DFT results

brannerite-type MgV2O6 in C2/m, (111) surface / r2SCAN / surface energy 0.74 J/m²
HfZr2 in Cmcm, No. 63, (110) surface / r2SCAN / surface energy 1.82 J/m²
Fe6AlGe in P-6m2, No. 187, (10-10) surface / r2SCAN / surface energy 1.69 J/m²
Pt3BiSb2 in Cmcm, (150) surface / PBEsol / surface energy 0.77 J/m²
Ti4NbOs in C2/m, No. 12, (101) surface / r2SCAN / surface energy 2.32 J/m²
ZrNb2Cl6 in P-1, No. 2, (11-1) surface / r²SCAN+rVV10 / surface energy 0.32 J/m²
IrPd11Au4Sn12Sb4 in Cm, (110) surface / r2SCAN / surface energy 0.86 J/m²
ordered CuGa0.5Al0.5S2 in I-4, No. 82, (102) surface / r2SCAN / surface energy 0.67 J/m²
Ni10Pd6B in Im-3m, No. 229, (111) surface / r2SCAN / surface energy 1.74 J/m²
cristobalite-like GeSe2 in I-42d, (110) surface / r²SCAN+rVV10 / surface energy 0.48 J/m²
Na2SnSe2 in P2/c, (100) surface / r2SCAN / surface energy 0.15 J/m²
BaCuN in C2/c, No. 15, (11-3) surface / r²SCAN+rVV10 / surface energy 1.01 J/m²
Ni2PtIrO8 in Cmm2, (010) surface / r2SCAN / surface energy 1.09 J/m²
Cu2Th3S7 in P63, (0001) surface / r2SCAN (remark: may be polar) / surface energy 0.66 J/m²
Na6SeS5 in P321, No. 150, (30-34) surface / r²SCAN+rVV10 / surface energy 0.51 J/m²
TlBi15O8F32 in P1, No. 1, (100) surface / r²SCAN+rVV10 / surface energy 0.50 J/m²
ordered MnCoNiSn0.5Ge0.5 in P-4m2, No. 115, (111) surface / r2SCAN / surface energy 1.78 J/m²
ordered Sn0.5Ge0.5Te0.5Se0.5 in Pmc2_1, No. 26, (001) surface / r²SCAN+rVV10 / surface energy 0.28 J/m²
ZnBeSnGeN4 in Pc, (100) surface / r2SCAN / surface energy 1.84 J/m²
Sc3Hf6Ti3AsTe23 in P31m, No. 157, (0001) surface / r2SCAN / surface energy 0.07 J/m²
Mg9Zn2GaSe12 in Cm, No. 8, (100) surface / r2SCAN (remark: may be polar) / surface energy 0.50 J/m²
LaNi4Ru in Cmmm, No. 65, (221) surface / r2SCAN / surface energy 1.85 J/m²
Ti13Ir8Sn3O3 in R-3m, No. 166, (10-17) surface / r2SCAN / surface energy 1.82 J/m²
AcVO3 in C2/c, No. 15, (31-1) surface / r2SCAN / surface energy 1.35 J/m²